DFT results

Crystal & System & Functional & Remark & Energy of the solute at its most stable segregation site minus that on a substitutional site in bulk CuAl2 [eV] \\
\hline
P on the Cu sublattice at the metastable structure of the Σ5 (310)[001] symmetric tilt boundary in θ-CuAl2 & 1 solute atom per 0.91 nm² & PBEsol & not checked against measurements; the solute relaxes over 1 Å off that site & -0.40 \\